First-principles data

formula	symmetry	system	functional	remark	result	experiment
Li2 N2 Zr1	No. 164	-	HSE	-	calculated smallest valence-to-conduction band separation at the same k-point 3.54 eV; calculated E_gap with SO coupling 2.75 eV	-
Ag3As2O7	Pnma	-	r²SCAN	-	theoretical density 5.62 g cm⁻³; cohesive energy of the solid 3.70 eV per atom; electronic density of states at the Fermi level N(E_F) 0.318 per eV per atom	-
Cd1 Ga1 Li1 S8 Se2 Zn7	No. 4	-	r²SCAN	-	total magnetic moment per atom 0.00 μB/atom	-
F4 La2 Li1 O8 Ta2 Y1	No. 15	-	r2SCAN with spin-orbit coupling, ΔSCF scaled to measurement	-	E_abs(Bi³⁺, A band) 4.78 eV	-
Ca1 Cs7 F23 Te5	No. 2	-	HSE	-	calculated energy gap 2.50 eV	-
La5Si4	P41212	-	GGA-PBEsol	-	total magnetic moment per atom 0.00 μB/atom	-
As1 Ba2 Cl1 O4	No. 57	-	r²SCAN	-	total magnetic moment per atom 0.00 μB/atom	-
Ag3 As1 Mg2 O6	No. 12	-	r²SCAN	-	volume 12.0 Å³/atom	-
Li5Cd2GaGe2O10	P21	-	HISS	-	HISS-predicted energy gap 5.07 eV; calculated E_g^dir − E_g (HISS) 0.00 eV	-
H1 Ti3	No. 164	(0001) surface plane	RPBE	-	RPBE adsorption energy of O -1.06 eV; H2O adsorption energy (RPBE) -0.05 eV; relative adsorption energy E_ad(O) − E_ad(H2O) at the RPBE level -1.01 eV	-
Bi1 K7 Te2	No. 71	-	r2SCAN+rVV10	-	volume 42.3 Å³/atom	-
La2Si2O7	C2/m	-	DD-RSH-CAM with spin-orbit coupling	-	calculated DD-RSH-CAM E_g(min. direct) − E_g(fundamental) 0.10 eV	-
B2 Mg1 O6 Sn1	No. 148	-	r²SCAN	-	total magnetic moment per atom 0.00 μB/atom	-
Ca1 Po1	No. 194	-	HSE	-	calculated smallest valence-to-conduction band separation at the same k-point 2.34 eV; calculated E_gap with SO coupling 1.31 eV; theoretical density 5.89 g cm⁻³; ΔE vs. competing phases 14 meV atom⁻¹	Ca1 Po1 (halite type, Fm-3m): density 6.04 g/cm³
Sc1 Si1 V1	No. 129	-	r²SCAN	the magnetic order is undecided	maximum local moment m_max 0.22 μB; magnetic polarization J 0.14 T; absolute value of the spin polarization at E_F 27 %; magnetic energy difference ΔE = E_other − E_FM (lowest-energy other order) 3 meV per magnetic atom	-
O8 Tl1 W2 Y1	No. 82	-	r²SCAN	-	total magnetic moment per atom 0.00 μB/atom	-